Relaxed structures from a DFT study of interstitial Si in In3AlAs4 (P-43m)

They can include metastable forms and reference structures, such as a clean host or a free molecule. Learned potentials proposed many of the starting structures, and made any amorphous part.

A periodic cell (Al6As24In18Si, charge -1, atomic moments summing to 0.4 μB), relaxed in r2SCAN+rVV10 with forces of up to 0.24 eV/Å left:
49
Lattice="-5.9727 -5.9727 5.9727 -5.9727 5.9727 5.9727 -5.9727 0 -11.9455" pbc="T T T"
As -7.432 1.457 -7.505
In -9.121 -2.795 -6.233
Al -6.029 0.05 -6.035
In -8.98 2.973 -6.021
Si -10.795 -4.276 -5.063
As -7.505 -1.358 -4.674
As -10.552 1.43 -4.61
As -4.577 1.438 -4.628
As -9.419 -3.91 -3.215
In -11.994 -2.934 -3.058
In -3.082 -0.043 -3.066
In -12.014 2.946 -3.072
In -6.275 -3.052 -3.041
In -9.05 -0.022 -3.016
In -6.008 2.965 -3.047
In -14.889 0.01 -2.945
As -4.696 -1.461 -1.545
As -7.472 1.43 -1.49
As -10.671 -1.311 -1.398
As -13.414 1.5 -1.411
As -10.643 4.411 -1.371
In -9.047 -3.031 -0.182
Al -6.028 -0.001 -0.076
In -9.026 2.9 0.029
Al -12.02 0.109 0.067
As -7.496 -1.44 1.309
As -4.575 1.474 1.276
As -13.439 -1.427 1.423
As -7.439 4.489 1.41
As -10.596 1.447 1.523
In -3 0.096 2.811
In -6.057 -2.97 2.889
In -8.986 -0.034 2.947
In -5.998 2.928 2.92
In -14.752 -0.294 3.388
As -4.663 -1.234 4.288
As -7.444 -4.61 4.418
As -10.511 -1.481 4.497
As -7.481 1.455 4.488
As -4.557 4.482 4.451
As -13.169 1.3 4.81
In -8.909 -3.003 5.867
Al -6.023 0.051 5.884
In -9.085 2.999 5.875
Al -6.04 5.87 5.858
Al -11.77 -0.119 6.127
As -7.444 -1.37 7.322
As -7.477 4.502 7.315
As -10.454 1.434 7.469

A periodic cell (Al6As24In18Si, charge +1, atomic moments summing to 0.5 μB), relaxed in r2SCAN+rVV10 with forces of up to 0.23 eV/Å left:
49
Lattice="-5.9727 -5.9727 5.9727 -5.9727 5.9727 5.9727 -5.9727 0 -11.9455" pbc="T T T"
As -7.4 -1.399 -10.474
As -7.324 1.345 -7.467
Al -5.901 -0.035 -5.96
In -8.867 3.012 -6.033
Al -11.869 5.896 -6.041
In -8.956 -2.952 -5.892
As -10.448 1.504 -4.564
As -10.5 -4.612 -4.466
As -7.389 -1.377 -4.517
As -4.531 1.444 -4.531
Si -12.938 -4.588 -3.944
In -5.962 -2.928 -2.956
In -2.993 -0.01 -2.979
In -8.876 0.125 -2.985
In -11.922 3.009 -2.978
In -11.846 -2.439 -2.917
As -4.538 -1.403 -1.4
As -13.377 1.488 -1.385
As -7.323 1.498 -1.411
As -10.473 4.496 -1.392
As -10.344 -1.235 -1.272
In -8.9 -3.023 0.036
Al -5.963 0.014 0.014
In -8.909 2.971 0.043
Al -11.931 0.106 0.076
As -13.312 -1.423 1.428
As -7.419 -1.383 1.446
As -7.388 4.601 1.408
As -4.531 1.407 1.462
As -10.491 1.488 1.503
In -5.968 3.03 2.914
In -6.041 -2.978 2.969
In -11.852 -2.922 3.022
In -14.881 -0.077 3.049
In -8.966 0.013 3.041
In -3.203 -0.166 3.114
As -7.365 -4.588 4.53
As -13.34 1.436 4.529
As -7.388 1.521 4.494
As -10.416 -1.456 4.64
As -4.696 -1.519 4.691
Al -11.9 0.017 5.962
Al -5.977 0.169 5.957
In -8.946 3.009 5.971
In -8.818 -3.048 6.091
As -7.452 -1.159 7.37
As -10.541 1.504 7.399
In -9.015 0.145 8.998
As -10.454 -1.465 10.454
